- Pt2CuIn(1 1 1) (space group No. 123): RPBE RPBE adsorption energy of H -0.46 eV